At the DFT (r2SCAN) level, FeNi₂Rh₅ [I4/mmm] shows a CIE L* of 89, a CIELAB a* (+ red, − green) of 0.00, a b* of 2 and a CIELAB chroma C* of 2. According to DFT (r2SCAN), Nb2PdIn [Pmma] has a CIE L* of 79, a CIELAB a* (+ red, − green) of 1, a b* of 0.00 and a CIELAB chroma C* of 1. At the DFT (r2SCAN) level, Y3Rh2Sn3 [P-62m] shows a CIE L* of 78, a CIELAB a* (+ red, − green) of 2, a b* of 7 and a CIELAB chroma C* of 7. At the DFT (r2SCAN) level, Pd₂AgGa₆ [C2/m] shows a CIE L* of 84, a CIELAB a* (+ red, − green) of -1, a b* of -2 and a CIELAB chroma C* of 2. According to DFT (r2SCAN), Sc₄GaCBi [Cmcm] has a CIE L* of 71, a CIELAB a* (+ red, − green) of 3, a b* of -3 and a CIELAB chroma C* of 4. According to r²SCAN+rVV10, La2YFeBi [P4/mmm] has a CIE L* of 74, a CIELAB a* (+ red, − green) of 4, a b* of -1 and a CIELAB chroma C* of 5. According to DFT (r2SCAN), AuZn₁₁In [C2/m] has a CIE L* of 93, a CIELAB a* (+ red, − green) of 0.00, a b* of 0.00 and a CIELAB chroma C* of 0.00. According to DFT (r2SCAN), Mg₃Au₃Ga₈ [Immm] has a CIE L* of 87, a CIELAB a* (+ red, − green) of 0.00, a b* of -1 and a CIELAB chroma C* of 1. According to DFT (r2SCAN), Y₂Pd₉Pt [P4/mmm] has a CIE L* of 73, a CIELAB a* (+ red, − green) of 4, a b* of -6 and a CIELAB chroma C* of 7. At the DFT (r2SCAN) level, CaMgIn6 [P-6m2] shows a CIE L* of 94, a CIELAB a* (+ red, − green) of 0.00, a b* of 0.00 and a CIELAB chroma C* of 0.00. At the DFT (r2SCAN) level, Nb₁₂WAl₃ [Pmmm] shows a CIE L* of 83, a CIELAB a* (+ red, − green) of 0.00, a b* of 3 and a CIELAB chroma C* of 3. At the DFT (r2SCAN) level, Rh₂Si [Fm3̄m] shows a CIE L* of 80, a CIELAB a* (+ red, − green) of 7, a b* of 0.00 and a CIELAB chroma C* of 7. At the DFT (r2SCAN) level, HfZr₂N [Immm] shows a CIE L* of 78, a CIELAB a* (+ red, − green) of 1, a b* of 4 and a CIELAB chroma C* of 4. At the DFT (r2SCAN) level, Rh₂Be₇ [Cmcm] shows a CIE L* of 81, a CIELAB a* (+ red, − green) of 0.00, a b* of 10 and a CIELAB chroma C* of 10. At the DFT (r2SCAN) level, Mg₅Pt₆Zn [Immm] shows a CIE L* of 85, a CIELAB a* (+ red, − green) of -1, a b* of 6 and a CIELAB chroma C* of 6. At the DFT (r2SCAN) level, SrAgSi₂ [Cmcm] shows a CIE L* of 71, a CIELAB a* (+ red, − green) of 1, a b* of 2 and a CIELAB chroma C* of 3.